When a C vacancy near the interface of nitrided SiO2 on the polar faces of 4H-SiC (5.8 Å into the 4H-SiC from interface 2, the C face, (000-1), of 4H-SiC against nitrided SiO2, at a site bonded to 4 Si) is calculated with HSE06 hybrid DFT (remark: one site in one model; this method missed its lab check), the vertical level above valence band of 4H-SiC (charge +2 to +1) is 2.05 eV, the relaxation energy after the vertical transition (charge +2 to +1) is 0.51 eV, the vertical level above valence band of 4H-SiC (charge +1 to +2) is 0.88 eV, the relaxation energy after the vertical transition (charge +1 to +2) is 0.66 eV and the mass-weighted displacement ΔQ between the charge states (+2/+1) is 2.1 amu^½ Å.